DFT results

Formula  Space group  System  measured  Method  Remark  Result
PbSi₄O₉  C2  -  -  PBEsol  -  G_VRH 72.56 GPa; E_Hill 186.0 GPa; Poisson's ratio from the Hill-averaged bulk and shear moduli 0.282; polycrystalline longitudinal elastic wave velocity vl 6.956 km/s; shear sound speed (polycrystalline) 3.833 km/s
In₂PdNi₂  P3m1  -  -  HSE06  without LO-TO splitting  highest-frequency Γ mode without LO–TO splitting 256 1/cm
NiCo₅Fe₂  I4/mmm  -1% axial strain in the [001] direction  -  LDA  -  ΔE vs. the undeformed cell 0.474 meV/atom; σ (uniaxial, tension positive) -1.616 GPa
AlIn₆P₇  R3m  -  -  PBEsol  -  calculated Eg (direct) 0.782 eV
Al₆NiRh₃  Amm2  at a pressure of 4 GPa  -  HSE06  -  electronic density of states near the Fermi level (within about 0.2 eV) 0.343 states/eV per atom
B₇As₃Sb₄  R3  -3.6% biaxial (0001) strain at constant perpendicular cell length  -  HSE06  doubtful: two programs disagree under PBEsol  ΔE vs. the undeformed cell 47.08 meV/atom
MnO  R-3m  -3.6% biaxial strain in the (0001) plane  unstrained MnO (NaCl type, rhombohedrally distorted, R-3m): ordered moment 4.7 μB (for Mn)  PBEsol+U  -  maximum site-projected spin moment 4.417 μB
Nb5B6  Cmmm  -  -  PBEsol  -  electronic density of states near the Fermi level (within about 0.4 eV) 0.282 states/eV per atom
Sc2NiInO6  R3  -  -  r²SCAN+rVV10  -  calculated VBM–CBM gap 0.00 eV
B2NP  Pmma  -  -  TASK  -  effective mass of electrons 0.29 m_e
ilmenite CdSnO3  R-3  -  CdSnO3 (phase not stated): bulk modulus 185 GPa  PET-MAD-S 1.6 (machine-learned potential)  -  bulk modulus B0 152 GPa
niobium diselenide (NbSe₂)  P6₃/mmc  (0001)-plane biaxial strain: -2%  -  GFN1-xTB (tight binding)  -  electronic density of states near the Fermi level (within about 0.4 eV) 0.977 states/eV per atom; ΔE vs. the undeformed cell 4.498 meV/atom; average in-plane stress (tensile positive) -2.211 GPa